Computed values

At the r²SCAN level, La$_{3}$PdGa$_{3}$Ge$_{2}$ [P$\bar{6}$2m, No. 189] shows a near-Fermi-level density of states (DOS, window half-width ≈ 0.4 eV) of 0.420 states/eV per atom.

At the HSE06 level, BaAuSbSe$_{3}$ [P2$_{1}$/m, No. 11] shows a near-Fermi-level density of states (DOS, window half-width ≈ 0.4 eV) of 0.084 states/eV per atom.

At the HSE06 level, YAu4 [C2/m] shows a near-Fermi-level density of states (DOS, window half-width ≈ 0.4 eV) of 0.236 states/eV per atom.

At the r²SCAN level, a P substitutional on C (next to 3 Ta and 3 W) in TaWMo$_{2}$C$_{4}$ [P3m1, No. 156] (1 out of 16) shows a near-Fermi-level density of states (DOS, window half-width ≈ 0.4 eV) of 0.308 states/eV per atom.

According to r²SCAN+D3(BJ), HfTiVS$_{4}$Te$_{2}$ [Cm, No. 8] has a near-Fermi-level density of states (DOS, window half-width ≈ 0.4 eV) of 0.333 states/eV per atom, a spin polarization around the Fermi energy of 45.52 %, a maximum local spin moment of 1.711 μB and an E$_{mix}$ (ref. Hf$_{2}$VS$_{4}$Te$_{2}$ and Ti$_{2}$VS$_{4}$Te$_{2}$, both C2/m) of 4.958 meV per atom.

At the r²SCAN level, Sn substituting for Ga in Sc4RuCu2Ga [R-3m] (1 in 4) shows a near-Fermi-level density of states (DOS, window half-width ≈ 0.4 eV) of 0.565 states/eV per atom.

At the r²SCAN level, CaLaSe2 [I41/amd] shows a near-Fermi-level density of states (DOS, window half-width ≈ 0.4 eV) of 0.387 states/eV per atom.

At the OFR2 level, La$_{2}$Rh$_{3}$PdSn$_{2}$ [P3m1, No. 156] shows a near-Fermi-level density of states (DOS, window half-width ≈ 0.4 eV) of 0.594 states/eV per atom.

According to WC, a Pd substitutional on Co in SrCo$_{2}$Ga$_{9}$ [P6/mmm, No. 191] (1 out of 4) has a near-Fermi-level density of states (DOS, window half-width ≈ 0.4 eV) of 0.290 states/eV per atom.

At the r²SCAN-L level, Ga substituting for Al in LaIrAl [P-62m] (11.1% Ga) shows a near-Fermi-level density of states (DOS, window half-width ≈ 0.4 eV) of 0.691 states/eV per atom.

According to PBEsol+D3(BJ), an Al substitutional on Sn in La$_{4}$Sn$_{3}$ [I$\bar{4}$3d, No. 220] (1 out of 12) has a near-Fermi-level density of states (DOS, window half-width ≈ 0.4 eV) of 0.793 states/eV per atom.

According to GAM, a neutral Ca monovacancy in Ca$_{2}$LaAl$_{9}$ [C2/m, No. 12] (36 atoms/cell) has a near-Fermi-level density of states (DOS, window half-width ≈ 0.4 eV) of 0.487 states/eV per atom.

At the GGA-PBEsol level, an Ag substitutional on Mg in MgSc$_{2}$Au [P4/mmm, No. 123] (25% Ag-doped) shows a near-Fermi-level density of states (DOS, window half-width ≈ 0.4 eV) of 0.786 states/eV per atom.

At the HSE06 level, a N substitutional on S (next to 2 Mn and 1 Ni) in MnNiS$_{4}$ [Imma, No. 74] (6.25% N-doped) (remark: not the ground state) shows a near-Fermi-level density of states (DOS, window half-width ≈ 0.4 eV) of 0.101 states/eV per atom, a spin polarization around the Fermi energy of 78.56 %, a cell spin magnetic moment of 11 μB and a maximum local spin moment of 3.363 μB.

Experiment gives Fe3Al (Fm-3m) an ordered moment of 1.46 μB (D03, for Fe, 298 K, A site, neutron diffraction). According to WC, D03-ordered Fe$_{3}$Al has a near-Fermi-level density of states (DOS, window half-width ≈ 0.4 eV) of 1.051 states/eV per atom, a spin polarization around the Fermi energy of -30.64 % and a maximum local spin moment of 2.325 μB.

At the GGA-PBEsol level, W$_{4}$IrRh$_{3}$Ni$_{16}$ [P$\bar{4}$3m, No. 215] shows a near-Fermi-level density of states (DOS, window half-width ≈ 0.4 eV) of 1.042 states/eV per atom and an E$_{mix}$ (ref. WRhNi$_{4}$ and WIrNi$_{4}$, both F$\bar{4}$3m) of 0.415 meV per atom.

According to HSE06, Pb substituting for Ta in TiTaW6 [P4/mmm] (1 in 4) has a near-Fermi-level density of states (DOS, window half-width ≈ 0.4 eV) of 0.474 states/eV per atom.

At the HSEsol level, a S substitutional on Se in Y$_{2}$Ga$_{2}$Se [R$\bar{3}$m, No. 166] (1 out of 7) shows a near-Fermi-level density of states (DOS, window half-width ≈ 0.4 eV) of 0.187 states/eV per atom.

At the N12 level, a neutral Cu monovacancy (13-fold site) in Hf$_{5}$Cu$_{3}$ [P4/mmm, No. 123] (32 atoms/cell) shows a near-Fermi-level density of states (DOS, window half-width ≈ 0.4 eV) of 0.788 states/eV per atom.

At the HSE03 level, an Al substitutional on Ge in Sr$_{2}$NiGe [R3m, No. 160] (1 out of 7) shows a near-Fermi-level density of states (DOS, window half-width ≈ 0.4 eV) of 0.674 states/eV per atom.

According to HSE06, HfAgCu [P4/mmm, No. 123] has a near-Fermi-level density of states (DOS, window half-width ≈ 0.4 eV) of 0.347 states/eV per atom.

At the GGA-PBEsol level, a neutral Ru antisite on the Co site in VRuCoSi$_{3}$ [R3m, No. 160] (24 atoms/cell) shows a near-Fermi-level density of states (DOS, window half-width ≈ 0.4 eV) of 0.632 states/eV per atom.

At the r²SCAN level, Nb2Pd9Zn [P4/mmm] (remark: doubtful: the average over energy may be far from the value at the Fermi level itself, and can even change the other way) shows a near-Fermi-level density of states (DOS, window half-width ≈ 0.4 eV) of 0.538 states/eV per atom.

According to HSE06, RuNiCu$_{9}$Al [P3m1, No. 156] has a near-Fermi-level density of states (DOS, window half-width ≈ 0.4 eV) of 0.358 states/eV per atom.

At the r²SCAN+rVV10+SOC level, PdAl2 [Fm-3m] (remark: doubtful) shows a near-Fermi-level density of states (DOS, window half-width ≈ 0.4 eV) of 0.330 states/eV per atom.

According to BEEF-vdW, a Ni substitutional on Mn in MnRh$_{2}$Al [Fm$\bar{3}$m, No. 225] (1 out of 8) has a near-Fermi-level density of states (DOS, window half-width ≈ 0.4 eV) of 0.592 states/eV per atom, a spin polarization around the Fermi energy of 58.80 %, a cell spin magnetic moment of 30.99 μB and a maximum local spin moment of 3.489 μB.

According to PBEsol+SOC, an Al substitutional on Mg in Mg$_{2}$LaPd [Cmcm, No. 63] (1 out of 12) has a near-Fermi-level density of states (DOS, window half-width ≈ 0.4 eV) of 0.564 states/eV per atom.

According to vdW-DF3-opt1, an I substitutional on Te (4-fold site) in Hf$_{3}$PTe$_{3}$ [P2$_{1}$/m, No. 11] (1 out of 12) has a near-Fermi-level density of states (DOS, window half-width ≈ 0.4 eV) of 0.395 states/eV per atom.

According to GGA-PBEsol, A15 V$_{3}$Si [Pm$\bar{3}$n, No. 223] has a near-Fermi-level density of states (DOS, window half-width ≈ 0.4 eV) of 1.252 states/eV per atom.

At the GGA-PBEsol level, MgZrRhGa [F$\bar{4}$3m, No. 216] shows a near-Fermi-level density of states (DOS, window half-width ≈ 0.4 eV) of 0.433 states/eV per atom.

According to r²SCAN+rVV10, a Ga substitutional on Ni in L12 MnNi$_{3}$ (1 out of 24) has a near-Fermi-level density of states (DOS, window half-width ≈ 0.4 eV) of 0.618 states/eV per atom, a spin polarization around the Fermi energy of -26.02 % and a maximum local spin moment of 3.611 μB.

At the AM05 level, a Cd substitutional on Al (13-fold site) in Co$_{3}$CuAl$_{4}$ [P4/mmm, No. 123] (1 out of 16) shows a near-Fermi-level density of states (DOS, window half-width ≈ 0.4 eV) of 0.416 states/eV per atom.